DFT results

Calculations on In₃Bi₂S₇ in #36 with r²SCAN+rVV10 yield a bulk modulus K of 60 GPa. With r2SCAN, we obtain for Ag₄Sr₃Ge₄ in #71 a bulk modulus K of 58 GPa. Calculations on AlCo₂Sc₂ in #71 with r2SCAN yield a bulk modulus K of 113 GPa. Calculations on CdHgO₂ in #12 with r2SCAN yield a bulk modulus K of 57 GPa. With r2SCAN, we obtain for TiScLaSrO₆ in #7 (spin-paired calculation) a bulk modulus K of 175 GPa. With r²SCAN+U, we obtain for Mn₂TmO₅ in #55 a bulk modulus K of 181 GPa. Calculations on BaInBi in Pnma with r²SCAN+rVV10 yield a bulk modulus K of 29 GPa. With r2SCAN, we obtain for Hf₂SrBaO₆ in #225 a bulk modulus K of 173 GPa. Calculations on GaMg₂AgS₄ in #121 with r2SCAN yield a bulk modulus K of 63 GPa. With r²SCAN+rVV10, we obtain for Al₂CuAgO₄ in #187 a bulk modulus K of 185 GPa. With r²SCAN+rVV10, we obtain for Zn2SiO4-III in Pnma a bulk modulus K of 83 GPa. With r²SCAN+rVV10, we obtain for InBi (indium monobismuthide) in #129 a bulk modulus K of 36 GPa. Calculations on V₅Li₃O₁₀ in #1 with r²SCAN+U yield a bulk modulus K of 98 GPa. With r2SCAN, we obtain for Ni₂Gd₃Si₂N₃ in #139 a bulk modulus K of 162 GPa. With r2SCAN, we obtain for ZnMg₃O₄ in #215 a bulk modulus K of 131 GPa. Calculations on FeGe3 in P-1 with r2SCAN yield a bulk modulus K of 79 GPa. With r²SCAN+U, we obtain for V₂Al₂O₇ in #15 a bulk modulus K of 137 GPa. Calculations on Ga₃NiCa₄ in #25 with r²SCAN+rVV10 yield a bulk modulus K of 41 GPa. With r2SCAN, we obtain for V2Fe3Pt3 in Pmmm a bulk modulus K of 190 GPa. With r2SCAN, we obtain for InZn₅La₂ in #38 a bulk modulus K of 66 GPa. With r2SCAN, we obtain for FeSc₃Ge₃ in #12 a bulk modulus K of 99 GPa. With r2SCAN, we obtain for NbTa₂C₃ in #71 a bulk modulus K of 330 GPa. With r2SCAN, we obtain for SrBi2Nb2O9 in Cmc21 a bulk modulus K of 72 GPa. With PBEsol, we obtain for ZnZr₃N in #63 a bulk modulus K of 143 GPa.